| Crystal | Space group | System | Theory | Remark | Electron affinity χ [eV] | experiment |
|---|---|---|---|---|---|---|
| monoclinic ordered GeSb$_2$Se$_{1.5}$Te$_{2.5}$ | #8 | freestanding sheet, 1 ML | rev-vdW-DF2 | doubtful | 5.42 | - |
| rhombohedral MgPbCSe(11$\bar{2}$0) surface | #160 | 5.9 Å thick layer | vdW-DF-C09 | doubtful: the cells may differ in a second way, such as a distortion that only some of them made, so their differences needn't come from the stated change | 3.75 | - |
| orthorhombic SnGeSi$_4$(010) surface | #44 | d$_{slab}$ = 18.0 Å, hydrogen termination | HSE06@PBE | - | 3.45 | - |
| tetragonal Si$_3$CGe$_2$(100) surface | #119 | 3.6 Å thick layer | GGA-PBEsol | - | 4.23 | - |
| BiSbTe3 | C2/m | sheet, 2 layers | PBE+D3(BJ) | - | 4.32 | - |
| orthorhombic HInO$_2$(100) surface | #31 | 4.9 Å thick layer | HSE06@PBE | - | 4.36 | - |
| trigonal Ga$_3$P$_2$As(11$\bar{2}$0) surface | #156 | 3.9 Å thick layer | DFT-LDA | - | 3.82 | - |
| trigonal PtS$_2$ | #164 | freestanding sheet, 2 ML | PBE+D3(BJ) | - | 4.76 | - |
| trigonal ordered Cd$_{0.5}$Zn$_{0.5}$S$_{0.5}$Se$_{0.5}$(11$\bar{2}$0) surface | #156 | 4.1 Å thick layer | PBEsol+D3(BJ) | - | 3.71 | - |
| orthorhombic Ta$_2$O$_5$(010) surface | #65 | 19.5 Å thick layer | GGA-PBE | - | 4.63 | Ta2O5 (phase not stated): electron affinity = 3.2 eV |
| Ga5AlN6 | P31m | (10-10) surface, 9.5 Å film | r2SCAN meta-GGA | - | 3.69 | - |
| Si$_3$H | - | freestanding sheet | TPSS | - | 3.74 | - |
| K2Pb2PSb | P3m1 | (11-20) surface, 8.9 Å film | GGA-PBE | - | 3.16 | - |
| SnSSe | P-3m1 | sheet, 2 layers | HSE06@PBE | doubtful | 5.38 | - |
| LiGaS2 | Pna21 | (010) surface, 15.8 Å film | r2SCAN meta-GGA | - | 3.22 | - |
| monoclinic ordered W$_{0.25}$Mo$_{0.75}$S$_2$ | #8 | freestanding sheet, 1 ML | DFT-LDA | - | 4.46 | - |